Compound & Space group & Case & Method & Remark & Result \\
\hline
orthorhombic mercuric oxide & - & mercury-site selenium (Se$_{Hg}$), substituted fraction x = 1/16 & r2SCAN+rVV10 & - & cell length a 6.728 angstrom; unit-cell parameter b 5.367 angstrom; c 3.550 angstrom; average bond length at the dopant site (2 nearest neighbors) 1.883 angstrom; relative variation of the volume per atom -0.052 % \\
Ag-In compound Ag$_{8}$In & I4/mmm & (001) slab, slab thickness = 4.1 Å & HSE & doubtful: it includes the strain energy of another functional's geometry & surface formation energy 0.85 J m-2 \\
Sn$_{4}$GeSe$_{10}$ & C2/m & atomically thin sheet, number of layers: 2 & r2SCAN+D3(BJ)-ATM & - & cleavage energy 0.25 J m-2 \\
Cs$_{2}$SnBr$_{2}$Cl$_{4}$ & I4/mmm & - & HSE06+SOC & - & calculated gap between the highest occupied and lowest unoccupied levels 3.205 eV \\
hafnium niobium chromium carbide Hf$_{2}$NbCr$_{2}$C$_{5}$ & R3m & neutral missing niobium atom (v$_{Nb}$), 40 atoms per supercell & r²SCAN & - & DOS near E$_{F}$ (about ±0.4 eV) 0.314 states/eV per atom; spin polarization near the Fermi level 23.09 %; largest on-site spin moment 2.104 μB \\
MnRhCoGa & F-43m & (110) surface, 4.1 Å film & GGA-PBEsol & - & work function φ 4.72 eV \\
Co-Ni-Cu compound Co$_{4}$Ni$_{3}$Cu$_{3}$ & P3m1 & nickel-site platinum (Pt$_{Ni}$) (site 1 of 3), x_Pt = 16.7% & MS-B86bl & - & DOS near E$_{F}$ (about ±0.4 eV) 0.806 states/eV per atom; spin polarization near the Fermi level -59.16 %; total spin moment m$_{s}$ of the cell 17.31 μB; largest on-site spin moment 1.892 μB \\
Co3Cu & R-3m & (11-20) surface, 4.9 Å film & r2SCAN+rVV10 & doubtful & spin polarization near the Fermi level -49.65 % \\
zeta-Cu$_{10}$Sn$_{3}$ & P6$_{3}$/m & tin-site gallium (Ga$_{Sn}$), substituted fraction x = 1/6 & HSE & doubtful & DOS near E$_{F}$ (about ±0.4 eV) 0.171 states/eV per atom \\
Zr-Ni-In compound Zr$_{2}$Ni$_{2}$In & Cmmm & (110) slab, slab thickness = 15.0 Å & GGA-PBEsol & - & DOS near E$_{F}$ (about ±0.2 eV) 0.842 states/eV per atom \\
Zr-Cu-Al compound Zr$_{5}$Cu$_{2}$Al & I4/mmm & (100) slab, slab thickness = 4.3 Å & HSE & - & calculated band gap 0.00 eV \\
CaEuGeAs$_{2}$ & Cm & - & MACE-MPA-0 (machine-learned potential) & - & volume per atom 25.2 Å3/atom \\
cesium strontium fluoride & P4/mbm & neutral missing strontium atom (v$_{Sr}$), 30-atom supercell, elemental reference states & SevenNet-l3i5 (machine-learned potential) & - & formation energy E$_{f}$ 12.38 eV \\
iron ruthenium phosphide FeRuP$_{2}$ & C2 & - & WC & - & calculated band gap 0.00 eV \\
GaBP$_{2}$ & Cmmm & - & GGA-PBEsol & - & ΔH$_{f}$ -0.17 eV atom⁻¹ \\
barium lanthanum oxide Ba$_{3}$LaO$_{4}$ & C2/m & (010) slab, slab thickness = 7.5 Å & HSE & - & calculated band gap 0.00 eV \\
CrTiSiN & R3m & - & PET-OMat-S (machine-learned potential) & - & wavenumber of the lowest-lying optical phonon at the Brillouin zone centre (negative if imaginary) 124.1 1/cm \\
Ag$_{2}$InGaSe$_{2}$Te$_{2}$ & C2 & (100) slab, slab thickness = 6.2 Å & r2SCAN+D4 & doubtful: the cells may differ in a second way, such as a distortion that only some of them made, so their differences needn't come from the stated change & electron affinity (EA) 4.37 eV \\
Ti-Ta-Nb compound Ti$_{3}$TaNb & C2/m & (110) slab, slab thickness = 12.8 Å & r2SCAN+D3(BJ)-ATM & - & calculated band gap 0.00 eV \\
copper cadmium indium selenide Cu$_{2}$CdIn$_{2}$Se$_{5}$ & P1 & neutral missing selenium atom (v$_{Se}$) (site 5 of 5), 30 atoms per supercell & HSE & - & calculated maximum bandgap in the neighbourhood of the Fermi energy 1.173 eV; calculated gap between the highest occupied and lowest unoccupied levels 1.173 eV \\
magnesium cadmium mercury telluride Mg$_{4}$CdHg$_{5}$Te$_{10}$ & C2 & - & GGA-PBEsol & - & volume per atom 34.0 Å3/atom \\
MgLaSc2Pd4 & R-3m & - & PET-OMAD-S (machine-learned potential) & - & wavenumber of the lowest-lying optical phonon at the Brillouin zone centre (negative if imaginary) 62.07 1/cm \\
InGaSe3 & Cmc21 & - & PET-OMat-S+D3(BJ) (machine-learned potential) & - & shear modulus (VRH average) 13.36 GPa; polycrystalline Young's modulus (Hill) 35.38 GPa; ν$_{VRH}$ 0.325 \\
PbPdO2 & Imma & Cr substituting for Pd, 1 in 8 & r²SCAN & - & cell length a 5.465 angstrom; unit-cell parameter b 9.418 angstrom; c 4.725 angstrom; average bond length at the dopant site (4 nearest neighbors) 1.988 angstrom; relative variation of the volume per atom -0.151 % \\
tantalum chromium tungsten nitride Ta$_{4}$CrW$_{3}$N$_{4}$ & I4mm & - & PBEsol+DMFT & - & max. long-lived d moment (PM state) 0.134 μB; maximum instantaneous local moment of a d shell 1.842 μB; quasiparticle mass enhancement factor m*/m$_{b}$ 1.057 \\
LuAlB$_{2}$O$_{6}$ & R$\bar{3}$ & aluminum-site cadmium (Cd$_{Al}$), substituted fraction x = 1/4 & HSE & - & calculated maximum bandgap in the neighbourhood of the Fermi energy 6.356 eV; calculated gap between the highest occupied and lowest unoccupied levels 0.000 eV; total spin moment m$_{s}$ of the cell 1 μB; largest on-site spin moment 0.105 μB \\
Ti-Rh compound TiRh$_{5}$ & Cmmm & (100) slab, slab thickness = 5.7 Å & r²SCAN & - & work function φ 4.66 eV \\
sodium lithium iridium chloride Na$_{2}$LiIrCl$_{6}$ & R3 & - & DFT-LDA & - & calculated maximum bandgap in the neighbourhood of the Fermi energy 2.088 eV; calculated gap between the highest occupied and lowest unoccupied levels 2.088 eV \\
InGa$_{5}$Te$_{3}$Se$_{3}$ & - & neutral antisite selenium on the tellurium sublattice (Se$_{Te}$) (site 1 of 3) in a sheet, 36 atoms per supercell & DFT-LDA & - & ionization potential 5.41 eV \\
Sr-La-Cu-Ag compound SrLa$_{2}$CuAg$_{5}$ & Amm2 & - & GGA-PBEsol & - & calculated band gap 0.00 eV \\
Ti2PtPdGa2 & P-6m2 & Hg substituting for Ga (next to 3 Pd, 2 Pt and 6 Ti), 12.5% Hg & r²SCAN & - & cell length a 4.419 angstrom; c 5.449 angstrom; average bond length at the dopant site (11 nearest neighbors) 2.819 angstrom; relative variation of the volume per atom 1.320 % \\
CuClI & P$\bar{1}$ & (010) slab, slab thickness = 11.7 Å & HSE & doubtful: the run may have ended in a false, metastable or unconverged electronic or spin state & DOS near E$_{F}$ (about ±0.2 eV) 0.609 states/eV per atom \\